PBE0-D3(BJ) run on gas-phase reaction Ru(CO)4(SMe2) → Ru(CO)3(SMe2) + CO (remark: this method missed its lab check) finished: bond dissociation enthalpy, ΔH_298 = 127.8 kJ mol⁻¹, reaction entropy at 298 K and 1 bar = 152 J/(mol K)
ωB97M(2)//PBE0-D3(BJ) run on gas-phase reaction Y(NEtMe)3 → Y(NEtMe)2 + NEtMe (remark: not checked against measurements) finished: bond dissociation enthalpy, ΔH_298 = 343.8 kJ mol⁻¹
r²SCAN-D4//PBE0-D3(BJ) run on the gas-phase reaction TiH(OMe)3 → Ti(OMe)3 + H (remark: not checked against measurements) finished: bond dissociation enthalpy, ΔH_298 = 261.3 kJ mol⁻¹
CCSD(T)//PBE0-D3(BJ) run on gas-phase reaction Zr(OMe)4(PH3) → Zr(OMe)4 + PH3 (remark: not checked against measurements) finished: bond dissociation enthalpy, ΔH_298 = 11.0 kJ mol⁻¹
r²SCAN-D4//PBE0-D3(BJ) run on gas-phase reaction Sn(NCO)4 → Sn(NCO)3 + NCO (remark: not checked against measurements) finished: bond dissociation enthalpy, ΔH_298 = 321.3 kJ mol⁻¹
PBE0-D3(BJ) run on gas-phase reaction SbCl3(thf) → SbCl3 + THF, thf: tetrahydrofuran (remark: not checked against measurements; a ligand is only loosely held) finished: bond dissociation enthalpy, ΔH_298 = 40.0 kJ mol⁻¹, reaction entropy at 298 K and 1 bar = 154 J/(mol K)
PBE0-D3(BJ) run on the gas-phase reaction BiH2(OH) → BiH2 + OH (remark: not checked against measurements) finished: bond dissociation enthalpy, ΔH_298 = 272.1 kJ mol⁻¹, reaction entropy at 298 K and 1 bar = 141 J/(mol K)
ωB97M-V//PBE0-D3(BJ) run on gas-phase reaction BiMe2(OiPr) → BiMe2 + OiPr (remark: not checked against measurements) finished: bond dissociation enthalpy, ΔH_298 = 253.4 kJ mol⁻¹, Gibbs free energy change of the reaction at 298 K and 1 bar = 201 kJ mol⁻¹, Gibbs free energy change of the reaction at 500 K and 1 bar = 164 kJ mol⁻¹, Gibbs free energy change of the reaction at 700 K and 1 bar = 127 kJ mol⁻¹